rev-vdW-DF2//r2SCAN+rVV10 run on a-HfO2 with a surface OH coverage of 6.7 per nm², reaction HfCl4 → HfCl3* + Cl* at a full inhibitor layer of HCOOH (bound by HCOOH + OH* → CHO2* + H2O; 6.7 per nm²), 1.19 nm² cell (remark: not checked against measurements; from a constrained structure, not a true saddle; one patch of a glass that a learned potential made; other bonds change too) finished: transition-state energy relative to the separated reactants = 0.99 eV, barrier height measured from the adsorbed state = 2.02 eV, E_TS(inhibited) − E_TS(uninhibited), each at its best site = 2.75 eV